FeB-type HfSi (Pnma), (100) surface, 13.7 Å film / PBEsol / density of states within about 0.2 eV of the Fermi level 0.473 states/eV per atom
ordered TiSi0.5Ge0.5(010) slab (C2/m), film thickness 5.5 Å / PBE / density of states within about 0.2 eV of the Fermi level 1.020 states/eV per atom
Al (Fm-3m), (111) surface, 13.8 Å film / WC / density of states within about 0.2 eV of the Fermi level 0.436 states/eV per atom
tungsten ruthenium oxide WRuO4 (Cmmm), (010) face, film thickness 10.2 Å / PBE / density of states within about 0.2 eV of the Fermi level 0.430 states/eV per atom
ruthenium iridium oxide RuIrO4 (P-421m), (100) face, film thickness 8.9 Å / PBEsol / density of states within about 0.2 eV of the Fermi level 0.816 states/eV per atom
barium nickel phosphide BaNi2P2 (I4/mmm), (101) face, film thickness 3.8 Å / PBE (remark: doubtful) / density of states within about 0.2 eV of the Fermi level 0.382 states/eV per atom
strontium nickel germanide SrNi2Ge2 (I4/mmm) / PBE / density of states within about 0.2 eV of the Fermi level 0.634 states/eV per atom
Cu / PBEsol / density of states within about 0.2 eV of the Fermi level 0.311 states/eV per atom / mean Fermi velocity 10.68 10⁵ m/s